{"formula": "YSc₂In₂N₅ (yttrium scandium indium nitride)", "sg": "R3m, no. 160", "xc": "PET-OMat-S (machine-learned potential)", "remark": "without LO-TO splitting", "highest-frequency Γ mode without LO–TO splitting [cm^-1]": 605}
{"formula": "SnGe₂Si₅", "sg": "R3m, no. 160", "xc": "SevenNet-0 (machine-learned potential)", "formation energy [eV atom⁻¹]": 0.1}
{"formula": "Ti₃Ge₂Si", "sg": "P6₃/mmc, no. 194", "xc": "PET-OMAD-S (machine-learned potential)", "formation energy [eV atom⁻¹]": -0.5}
{"formula": "TaVCN", "sg": "P3m1, no. 156", "case": "(101̄0) in-plane biaxial strain of +3%", "xc": "DFT-PBEsol", "c-axis length [angstrom]": 5.652, "calculated density [g/cm^3]": 10.37, "average nearest-neighbor distance [angstrom]": 2.136, "smallest first-neighbour distance of nitrogen [angstrom]": 2.123, "maximum distance from N to its first-shell neighbors [angstrom]": 2.244, "strain along the (101̄0) plane normal [%]": -1.724}
{"formula": "InLiO (indium lithium oxide)", "sg": "P4/mmm, no. 123", "case": "under 10 GPa pressure", "xc": "PW91", "mean atomic volume [A^3/atom]": 12}
{"formula": "PtZnSi₂ (platinum zinc silicide)", "sg": "P3̄m1, no. 164", "xc": "DFT-PBE", "computed energy band gap [eV]": 0.0}
{"formula": "WMoS4", "case": "sheet, on the lattice of WMoSe4", "xc": "hybrid DFT (HSE06)", "VBM depth below vacuum [eV]": 6.1}
{"formula": "BiAsSeTe₂", "case": "sheet", "xc": "PET-MAD-S 1.6 (machine-learned potential)", "formation energy [eV atom⁻¹]": -0.2}